First-principles data

[PBE] LuAg2GaO4 (space group P-1), P-1 order: volume = 14 Å³ per atom
[PET-MAD-S 1.6 (machine-learned potential)] ordered GaP₀.₅As₀.₅ (space group C2): volume = 21 Å³ per atom